Calculated properties

crystal & system & theory & remark & electron binding energy of occupied level 14, numbered downward from the highest with degenerate levels taken together [eV] & electron binding energy of occupied level 15, numbered downward from the highest with degenerate levels taken together [eV] & electron binding energy of occupied level 16, numbered downward from the highest with degenerate levels taken together [eV] & electron binding energy of occupied level 17, numbered downward from the highest with degenerate levels taken together [eV] & electron binding energy of occupied level 18, numbered downward from the highest with degenerate levels taken together [eV] & electron binding energy of occupied level 19, numbered downward from the highest with degenerate levels taken together [eV] \\
\hline
gaseous AlMe2(Me-amd) & name: (N,N'-dimethylacetamidinato)dimethylaluminium & G0W0@ωB97X-D3(BJ)//ωB97X-D3(BJ) & not checked against measurements & 16.6 & 16.8 & 17.7 & 21.0 & 21.5 & 23.4 \\